## cubic AlIr [Pm3̄m], Ta-on-Ir substitution
PBEsol on r2SCAN geometries results
local magnetic moment on Ta: 0 μB